{"compound": "glassy InGaZnO4", "system": "O atom (neighbours In at 2.09 Å (which has 5 O), In at 2.10 Å (5 O), In at 2.14 Å (5 O); 2.63 Å from the defect) at an O vacancy (charge +2; the missing O was bonded to 2 In and 2 Zn; nearest metals Zn at 2.2 Å, In at 2.4 Å, In at 2.4 Å, Ga at 3.0 Å and Zn at 3.5 Å)", "method": "LAK with a full core hole on r2SCAN geometries", "remark": "such values missed their lab check; a learned potential made the glass; includes a lasting rearrangement of the glass", "change in oxygen K-edge X-ray absorption onset energy from that of the same atom without the defect [eV]": -0.27, "E_centroid(with defect) − E_centroid(without defect) for the same atom's O K-edge absorption [eV]": 0.22}